Calculated properties

ordered W$_{0.5}$Mo$_{0.5}$Se$_2$ (space group P$\bar{6}$m2), Nb substitutional on Mo, in the growth that favours it most by r2SCAN+rVV10 with HSE06 band edges => formation energy for E$_F$ in the middle of the band gap -0.27 eV
Mg2NbN3 (space group C2/c), W on Nb's site by DD-RSH-CAM (remark: further charges may be stable) => ε(+/0) − E$_v$ 2.20 eV, E$_c$ − ε(+/0) 0.59 eV
Ta2RhTe6 (space group C2/m) by r2SCAN+rVV10 => area-normalized exfoliation energy 30.4 meV/Å², energy per atom required to isolate a layer from the bulk 124 meV atom⁻¹, interlayer binding energy for an energetically more favourable stacking 30.7 meV/Å², N(E$_F$) of the monolayer 0.60 per eV per atom, single-layer work function Φ 5.07 eV
MnTaO$_4$(010) slab (space group P2/c), top layer 2 O, then Mn by r2SCAN+U => change in distance of the outermost O atoms from the slab midplane on relaxation -0.02 Å
CaAs$_2$O$_6$ (space group P$\bar{3}$1m), Mo substitutional on As by r2SCAN with HSE06 band edges => luminescence band width at 300 K for capture of a hole by the defect with charge 0 0.67 eV
V2SiO4 (space group Fd-3m), (110) surface, ending in half a plane of V over O by r2SCAN+U => surface formation energy 2.20 J m-2
CaCdSn$_2$Se$_4$ (space group P2/m), N substitutional on Se, site 2m at 0.26 0 0.76 by HSE06 => ε(0/-) − E$_v$ 0.00 eV, E$_c$ − ε(0/-) 0.27 eV
Cu$_2$MnSn(110) slab (space group Fm$\bar{3}$m), top layer Cu$_2$MnSn, then Cu$_2$MnSn by r2SCAN => half the trace of the surface stress tensor (tensile positive) 2.9 N/m
Mg$_5$In$_2$(010) slab (space group Ibam), top layer half a plane of Mg, then Mg and In by r2SCAN => change in distance of the outermost Mg atoms from the slab midplane on relaxation -0.20 Å
Sr3Cu2O5 (space group Immm), (112) surface, ending in SrO over SrO, from the bulk band edges by r2SCAN => conduction band minimum below the vacuum level 2.61 eV
LaPdCu(0001) slab (space group P$\bar{6}$m2), top layer half a plane of La, then PdCu by r2SCAN => surface formation energy 1.30 J m-2
RuSeS(100) slab (space group P2$_1$3), top layer SeS, then Ru, from the bulk band edges by r2SCAN => VBM depth below vacuum 5.37 eV